First-principles data

- TiZrSnSiO8 (P-1): DFT (r2SCAN) (remark: doubtful: it includes the strain energy of another functional's geometry) energy of mixing from TiSn2SiO8 and TiZr2SiO8 in the C2/m structure 12.74 meV/atom